Simulation summary

With optB86b-vdW, we obtain for the neutral H interstitial (H_{i}) in Pt3Ti4 (R-3) (supercell of 28 atoms) a density of states N(E) averaged over approximately EF ± 0.4 eV of 1.065 states/eV per atom.
Calculations on a neutral Pd monovacancy (V_{Pd}) in PdPtSc2 (P4/mmm) (supercell of 32 atoms) with optB88-vdW yield a density of states N(E) averaged over approximately EF ± 0.4 eV of 0.721 states/eV per atom.
With r²SCAN+rVV10, we obtain for an Al-for-Ni substitution (Al_{Ni}) (next to 1 Co, 1 Ge, 7 Ni and 4 Si) in CoGe2Ni7Si2 (Pm) (substitution level 1/14) a density of states N(E) averaged over approximately EF ± 0.4 eV of 0.445 states/eV per atom.
With HSE06, we obtain for Ni substituting for Co in SrCo2Al9 (P6/mmm) (1 in 4) a density of states N(E) averaged over approximately EF ± 0.4 eV of 0.156 states/eV per atom.